## trigonal Nb₂YKCs₂O₈ [P3m1]
r2SCAN meta-GGA results
remark: doubtful: the cell and its end members may not have kept one structure
excess enthalpy over a mechanical mixture of P3̄m1 K₃YNb₂O₈ and P3̄m1 Cs₃YNb₂O₈: 1.182 meV/atom